Calculated properties

1. Cd2AsCl (P3m1), -2.4% biaxial strain in the (0001) plane: PW91 volume 30.1 Å^3/atom
2. RuIrO4 (P21/c), -3% biaxial strain in the (001) plane: vdW-DF density of states within about 0.4 eV of the Fermi energy 0.560 states/eV per atom
3. Al2GaInP4 (R3m), under biaxial strain of +1.5% in the (10-10) plane: MACE-MPA-0 (machine-learned potential) E(ε) − E(0) 4.848 meV atom⁻¹, half-trace of the in-plane stress tensor (compression negative) 2.312 GPa
4. InMnF4 (P-43m): MACE-MPA-0 (machine-learned potential) (remark: not the ground state) lowest q = 0 optical phonon frequency ν_opt (minus sign if imaginary) -41.77 cm-1
5. CrFeAl2Ge2 (P-4m2), +3% biaxial strain in the (100) plane: GGA-PBEsol lattice parameter c 5.919 Å, ρ 5.657 g/cm³, avg. NN distance rNN 2.510 Å, shortest center-to-vertex distance in the Al coordination polyhedron 2.555 Å, largest Al–ligand distance in the first coordination shell 2.765 Å, lattice strain Δd/d0 of the (100) planes -2.365 %
6. Sr2HfTiO6 (P4/mmm), +2.4% uniaxial strain along [001]: GGA-PBEsol volume 13.0 Å^3/atom
7. IrPtSi2 (Pmm2), constrained to the IrNiSi2 lattice: GGA-PBE density of states within about 0.4 eV of the Fermi energy 0.271 states/eV per atom
8. GeSi2Sn (P3m1), (0001) biaxial strain, ε∥ = +3%, ε⊥ = 0: PET-OMAD-S (machine-learned potential) (remark: without LO-TO splitting) ω_max(Γ) 352 cm-1
9. Cd2SeTe (R3m), under biaxial strain of +1.5% in the (0001) plane: HSEsol theoretical minimum vertical band gap 0.996 eV
10. Bi2FeO6Ru (P4/mmm): HSE largest on-site spin moment 3.927 μB
11. BBiSc3 (Pm-3m): GGA-PBE density of states within about 0.2 eV of the Fermi energy 0.561 states/eV per atom
12. InGaN2 (P4/mmm), at 10 GPa: GGA-PBE (remark: doubtful) density of states within about 0.2 eV of the Fermi energy 0.080 states/eV per atom
13. Ge2LaNi2 (I4/mmm), uniaxial strain ∥ [001]: +1%: GGA-PBE density of states within about 0.2 eV of the Fermi energy 0.805 states/eV per atom
14. Cs2HgO2 (I4/mmm): MACE-MPA-0 (machine-learned potential) heat of formation -1.14 eV per atom
15. CaFeO6PbSr (F-43m): GGA-PBE ρ 6.068 g/cm³, avg. NN distance rNN 2.115 Å, cell length a 8.107 Å, average nearest-neighbor distance at the 6-coordinate Pb site 2.160 Å
16. hexagonal CrTe: GGA-PBEsol (remark: not the ground state) heat of formation 0.08 eV per atom